DFT results

Crystal & Case & Method & Remark & +2/+1 trap level above the valence band edge of amorphous InGa$_{3}$Zn$_{2}$O$_{8}$ [eV] & Trap level (+2/+1) below E$_{C}$ of a-InGa$_{3}$Zn$_{2}$O$_{8}$ [eV] & +2/+1 trap level above the valence band edge of amorphous Al$_{2}$O$_{3}$ [eV] & Trap level (+2/+1) below E$_{C}$ of a-Al$_{2}$O$_{3}$ [eV] \\
\hline
In on Al's site near the interface of amorphous Al2O3 on amorphous InGa3Zn2O8 & 0.0 Å into the amorphous InGa3Zn2O8 from interface 2, at a site bonded to 4 O & HSE06 & one site in one model; a metastable level; involves a charge at which the stack's own anions bond to each other; not converged with the cell's size; this method missed its lab check & 1.13 & 1.73 & 0.76 & 4.68 \\